{"compound": "ZrS2O8", "space_group": "C2/m", "method": "HSE06+BSE", "binding energy E_b of the lowest-energy direct exciton [eV]": 1.791, "lowest optically allowed excitonic transition energy [eV]": 4.402, "lowest photon energy hν with α ≥ 10 μm⁻¹ [eV]": 4.289, "R at 589 nm [%]": 8.605, "589 nm refractive index": 1.830}
{"compound": "cyclohexasulfur (S)", "system": "external pressure of 2 GPa", "experiment": "S (Fddd) at ambient pressure: refractive index 2.038 (native sulphur)", "method": "HSE06+BSE", "binding energy E_b of the lowest-energy direct exciton [eV]": 0.482, "n(589 nm) with excitonic effects": 2.682}
{"compound": "rhombohedral Al3BN6Sc2", "space_group": "R3, #146", "system": "at the lattice parameters of Ga2Al3BN6", "method": "HSE06+BSE", "binding energy E_b of the lowest-energy direct exciton [eV]": 0.512, "lowest optically allowed excitonic transition energy [eV]": 4.303, "n(589 nm) with excitonic effects": 2.493}
{"compound": "tetragonal BrCN", "space_group": "P4/nmm, #129", "system": "external pressure of 0.5 GPa", "method": "HSE06+BSE", "binding energy E_b of the lowest-energy direct exciton [eV]": 2.503, "lowest optically allowed excitonic transition energy [eV]": 4.278, "n(589 nm) with excitonic effects": 1.782}
{"compound": "perovskite O3ScY", "method": "G0W0+BSE", "binding energy E_b of the lowest-energy direct exciton [eV]": 0.602, "lowest optically allowed excitonic transition energy [eV]": 6.200, "lowest photon energy hν with α ≥ 10 μm⁻¹ [eV]": 6.095, "R at 589 nm [%]": 12.44, "589 nm refractive index": 2.090}
{"compound": "triclinic C14H14N4O4", "space_group": "P-1, #2", "system": "ε_biax = +4.5% in the (100) plane", "method": "HSE06+BSE", "binding energy E_b of the lowest-energy direct exciton [eV]": 2.766}
{"compound": "triclinic CF5NS2", "space_group": "P-1, #2", "system": "ε_biax = -1% in the (100) plane", "method": "HSE06+BSE", "binding energy E_b of the lowest-energy direct exciton [eV]": 3.589}
{"compound": "tetragonal CdCr2O8Sr", "space_group": "I-4m2, #119", "method": "HSE06+BSE", "binding energy E_b of the lowest-energy direct exciton [eV]": 2.182, "lowest optically allowed excitonic transition energy [eV]": 2.252}